PBEsol run on LaAgO2 [P63/mmc, no. 194] (remark: doubtful: two programs disagree under PBEsol) finished: orientation-averaged phonon thermal conductivity at 300 K = 8.972 W/(m K), basal-plane (⊥ c) lattice thermal conductivity at T = 300 K = 8.450 W/(m K), c-axis κ_lat at 300 K = 10.02 W/(m K), directionally averaged lattice thermal conductivity at 300 K without isotope scattering = 9.029 W/(m K)